Task: estimate the LDA (VWN) result for InPdIrSc (I4̄m2).
Answer: density of electronic states g(E) within roughly 0.2 eV on either side of the Fermi level 0.448 states/eV per atom and average v_F 5.382 10⁵ m/s

Task: estimate the HISS result for Au₅Pd (Cmmm) (at the lattice parameters of NiAu₅).
Answer: density of electronic states g(E) within roughly 0.2 eV on either side of the Fermi level 0.213 states/eV per atom